Calculated properties

Within r2SCAN+D3(BJ), a sheet of In4TeSeS2 (space group Pm) (1 layer) is found to have an average nearest-neighbor distance ⟨d$_{NN}$⟩ of 2.613 Å, a distance between the outermost atomic planes of 5.435 Å, a unit-cell parameter a of 4.019 Å and a length of lattice vector b of 6.935 Å.
A nanosheet of HfSSe (space group No. 156) (3 layers thick) was studied in PBE+D3(BJ), where its average nearest-neighbor distance ⟨d$_{NN}$⟩ equals 2.586 Å, its distance between the outermost atomic planes equals 14.94 Å and its mean interlayer spacing ⟨d⟩ equals 5.944 Å.
A (10$\bar{1}$0)-oriented surface of tungsten carbide WC (space group No. 194) (12.6 Å thick) was studied in DFT (PBE), where its average nearest-neighbor distance ⟨d$_{NN}$⟩ equals 2.173 Å, its slab thickness d between the centres of the outermost atoms equals 11.32 Å and its smallest interatomic separation equals 2.111 Å.
Within DFT (PBE), a thin (001)-oriented layer of vanadium oxide VO$_2$ (approx. thickness 7 Å, Mn instead of the outermost V) is found to have an average nearest-neighbor distance ⟨d$_{NN}$⟩ of 1.853 Å, a distance between the outermost atomic planes of 5.564 Å and a nearest-neighbour distance from a substitution site to the rest of the slab of 1.898 Å.
The (11-20) surface of AuCuSn2 (space group P-3m1) (4.2 Å film) was studied in DFT (PBEsol), where its average nearest-neighbor distance ⟨d$_{NN}$⟩ equals 2.607 Å, its slab thickness d between the centres of the outermost atoms equals 2.339 Å and its smallest interatomic separation equals 2.600 Å.
Within r2SCAN meta-GGA, the (11-20) surface of PbMgSe2 (space group R-3m) (6.1 Å film) is found to have an average nearest-neighbor distance ⟨d$_{NN}$⟩ of 2.718 Å, a slab thickness d between the centres of the outermost atoms of 4.287 Å and a smallest interatomic separation of 2.572 Å.
an intermetallic CoAl(11$\bar{2}$0) slab (space group No. 187) (5.4 Å thick) was studied in DFT (PBEsol), where its average nearest-neighbor distance ⟨d$_{NN}$⟩ equals 2.356 Å, its slab thickness d between the centres of the outermost atoms equals 4.296 Å and its smallest interatomic separation equals 2.337 Å.
Within DFT (PBEsol), the (11-20) surface of SrBiSbO6 (space group P312) (5.4 Å film) is found to have an average nearest-neighbor distance ⟨d$_{NN}$⟩ of 2.001 Å, a slab thickness d between the centres of the outermost atoms of 4.819 Å and a smallest interatomic separation of 1.851 Å.